DFT results

Ba3Sr3PuO8 in R-3m, #166 | r2SCAN meta-GGA | valence-band hole effective mass within the ab plane: 29 m_0 | c-axis hole effective mass: 6.2 m_0
Mg2Pd4Zn3 in C2/m, #12 | r2SCAN meta-GGA | plasma energy ħω_p: 6.53 eV | root mean square (RMS) electron velocity on the Fermi surface: 9.45 ×10⁵ m/s | λ × ρ0: 11.4 ×10⁻¹⁶ Ω m² | minimum plasma frequency: 5.11 eV | max. plasma freq.: 7.66 eV | best-axis ρλ: 8.66 ×10⁻¹⁶ Ω m²